## PtTe2 (0001) [P-3m1] on a CuNbO3 (110) [C2/m] substrate
r²SCAN+rVV10 with HSE06 band edges results
remark: this method failed a lab check: a barrier's change between two metals on one substrate
φBn: 0.305 eV
φBp: 1.94 eV

## NiS (02-21) [R3m] on a ZnF2 (110) [P42/mnm] substrate
r²SCAN+rVV10 with HSE06 band edges results
remark: this method failed a lab check: a barrier's change between two metals on one substrate
φBn: 1.50 eV
φBp: 4.65 eV

## Ag (111) [Fm-3m]/Rb2PtCl6 (111) [Fm-3m], fit 3
r²SCAN+rVV10 results
shortest interfacial contact distance: 2.64 Å
interfacial dipole: -0.718 eV

## Al0.75In0.25P/Al0.625Ga0.375As0.75P0.25 interface on a (001) GaAs substrate
HSE06 + spin-orbit coupling results
conduction band offset of the second layer with respect to the first layer: 0.278 eV
valence band offset of the first layer with respect to the second layer: -0.414 eV
calculated bandgap of the first layer: 2.05 eV
calculated bandgap of the second layer: 1.91 eV

## Ta3Al2C (100) [P4132]/TiN (100) [Fm-3m]
r²SCAN+rVV10 results
work of separation: 3.12 J/m^2
shortest interfacial contact distance: 1.97 Å
contact potential difference (CPD): 1.39 eV

## Ag2ZnSnS4 (103) [I-42m]/RbCaF3 (110) [Pm-3m] heterointerface
r²SCAN+rVV10 with HSE06 band edges results
valence band offset of the film with respect to the substrate: 4.33 eV
conduction band offset of the film with respect to the substrate: -3.06 eV

## Ga0.9375In0.0625As/Ga0.75In0.25As interface on a (001) Ga0.9375In0.0625As substrate
HSE06 + spin-orbit coupling results
conduction band offset of the second layer with respect to the first layer: -0.157 eV
valence band offset of the first layer with respect to the second layer: -0.0811 eV
calculated bandgap of the first layer: 1.17 eV
calculated bandgap of the second layer: 0.932 eV

## TiO (20-1) [C2/m]/NiSi (111) [Pnma]
r²SCAN+rVV10 results
work of separation: 2.89 J/m^2
shortest interfacial contact distance: 2.00 Å
contact potential difference (CPD): -1.67 eV